crystal  symmetry  theory  remark  E$_{form}$ [eV/atom]
tetragonal BaPtPb$_{3}$  I4mm  PET-OMat-S (machine-learned potential)  -  -0.46
trigonal ordered Mg$_{0.5}$Cd$_{0.5}$Se  P3m1  r2SCAN  -  -1.11
trigonal Ta$_{10}$Si$_{6}$C  P$\bar{3}$1m  vdW-DF-cx  doubtful: it includes the strain energy of another functional's geometry  -0.66
orthorhombic Mg$_{2}$PbSe$_{2}$Te  Cmc2$_{1}$  LDA  doubtful: it includes the strain energy of another functional's geometry  -0.82
rhombohedral BaSrRhGe  R3m  SG4  -  -0.50
monoclinic K$_{2}$PdCu$_{2}$Cl$_{8}$  C2/m  PBEsol  -  -0.98
rhombohedral Ge$_{2}$Se$_{3}$  R$\bar{3}$  rev-vdW-DF2  -  -0.09
trigonal Sn$_{2}$Re$_{2}$S$_{3}$Te$_{5}$  P3m1  mBEEF  doubtful: it includes the strain energy of another functional's geometry  0.16
rhombohedral B$_{2}$Al$_{5}$As$_{4}$Sb$_{3}$  R3m  PBEsol  -  0.03
monoclinic Ba$_{2}$AgB$_{2}$Se$_{6}$  C2/m  vdW-DF2  doubtful: it includes the strain energy of another functional's geometry  -0.87
monoclinic Fe$_{2}$Cu$_{4}$SeS$_{3}$  Cm  r²SCAN+rVV10  -  -0.17
Pb2GeTe3  Immm  PET-MAD-S 1.6 (machine-learned potential)  -  -0.32
Cs4In4Po3Te  Cm  PET-MAD-S 1.6 (machine-learned potential)  -  -0.76
rhombohedral Zr$_{3}$N$_{2}$  R$\bar{3}$c  PBEsol  -  -1.61
rhombohedral TiMoSnS$_{6}$  R3  rev-vdW-DF2  -  -0.82
monoclinic Sc$_{4}$SiO$_{8}$  C2/m  LDA  doubtful: it includes the strain energy of another functional's geometry  -3.71
Ir3NiSi2  Ibam  LAK  doubtful: it includes the strain energy of another functional's geometry  -0.55
orthorhombic C$_{2}$N$_{2}$Te  Cmce  rVV10  -  0.58
hexagonal LaFBr$_{2}$  P6$_{3}$/mmc  SevenNet-l3i5+D3(BJ) (machine-learned potential)  -  -2.96
triclinic C$_{10}$H$_{8}$BF$_{2}$N$_{2}$  P$\bar{1}$  rVV10  -  -0.43
orthorhombic Sr$_{4}$Pd$_{3}$Sn  Pmm2  LDA  doubtful: it includes the strain energy of another functional's geometry  -0.63
MgSbTe2I  C2/m  PET-OMAD-S (machine-learned potential)  -  -0.56
orthorhombic Cd$_{2}$Zn$_{2}$SeTe$_{3}$  Fmm2  PET-OMAD-S (machine-learned potential)  -  -0.43
tetragonal HfZr$_{4}$Zn  P4/mmm  LDA  doubtful: it includes the strain energy of another functional's geometry  -0.04